{"compound": "ScRh2Pt2In3", "space_group": "No. 8", "method": "PBEsol", "formation energy referenced to the R-3m phases of ScRh4In3 and ScPt4In3 [meV per atom]": -2.261}
{"compound": "Sc2Pt7RhIn6", "space_group": "No. 6", "method": "HSEsol", "remark": "doubtful: it includes the strain energy of another functional's geometry", "formation energy referenced to the R-3m phases of ScRh4In3 and ScPt4In3 [meV per atom]": 5.629}